Cr2SbS2 (space group #11); DFT (r2SCAN); calculated energy gap including spin-orbit interaction 0.00 eV
Ta9Mn2S6 (space group #189); DFT (r2SCAN); calculated energy gap including spin-orbit interaction 0.00 eV
Ir3Mg3Si8 (space group #216); DFT (r2SCAN); calculated energy gap including spin-orbit interaction 0.00 eV
InPtCa (space group #189); DFT (r2SCAN); calculated energy gap including spin-orbit interaction 0.00 eV
Pt9Mn2Sc (space group #123); DFT (r2SCAN); calculated energy gap including spin-orbit interaction 0.00 eV
ZnAu8Ag2 (space group #12); DFT (r2SCAN); calculated energy gap including spin-orbit interaction 0.00 eV
Pt3RuNb4 (space group #47); DFT (r2SCAN); calculated energy gap including spin-orbit interaction 0.00 eV
SnCuLa2S5 (space group #36); hybrid DFT (HSE06); calculated energy gap including spin-orbit interaction 0.00 eV